Computed values

At the ωB97M-V/SMD//B3LYP-D4 level, the third transition state in the aqueous cleavage of the Si-Si bond of SiF3-Si(SiH3)2GeH3 (a cluster model of SiGe) by HF2⁻ (3 further explicit waters, etchant at 1 mol/L, associative path; at this point: Si-Si breaks) shows a Wiberg bond index of the Si–Si bond to the leaving group of 0.14, a charge of the central Si in Knizia's intrinsic atomic orbital scheme of 2.04 e and a leaving Si atom charge (IAO) of -0.46 e. At the PBEsol ΔSCF on r²SCAN+rVV10 geometries level, a surface O atom (bonded to Si, and to Al of the adsorbate; 0.4 Å below the adsorbate-free surface's top heavy atom) beside the adsorbed product of the step O-H* + (O)2AlMe* → (O)3Al* + CH4 (earlier: AlMe3 monomer binds at O-H and loses Me as CH4, then the grafted group loses Me as CH4 to another O-H) on am-SiO2 with a surface OH concentration of 4.1 per nm² (coverage = 0.69/nm2) (remark: its lab check passed, but had no case like this; one small patch, and a learned potential made the glass; the surface is metastable, as it has a lower form; the product may have lower forms) shows an O 1s core-level binding energy (CLBE, from the surface's pre-adsorption vacuum level, aligned to one measured peak) of 537.40 eV and an O 1s binding energy shift relative to the substrate peak of -0.77 eV. At the CCSD(T) with measured sublimation enthalpies and rev-vdW-DF2's formation energy of the solid level, the reaction 1/2 [Cu(Me-amd)]2(g) + 7/6 [AlCl3]2(g) + 7/2 H2(g) → CuAl2(s) + 1/3 AlH2(Me-amd)(g) + 2/3 CH3CHNCH3(g) + 2/3 HCN(g) + 7 HCl(g) (Me-amd: N,N'-dimethylacetamidinate) shows a ΔH_rxn(298 K) of 8.98 eV. At the PBEsol level, Co_2 on β-Si3N4(0001) bearing 6.0 Si-H and 6.0 NH groups per nm² (lowest-energy structure found, surface reactions included) (remark: the same calculation in r2SCAN+rVV10 missed its lab check; it reacts with the surface, and a lower structure may well be missing) shows a −E_form per atom of the adsorbed cluster, relative to isolated adatoms (positive = stable) of 0.87 eV, an energy per atom relative to the bulk metal of 2.31 eV and an energy released per atom on forming the adsorbed cluster from free gas-phase atoms (positive if exothermic) of 3.51 eV.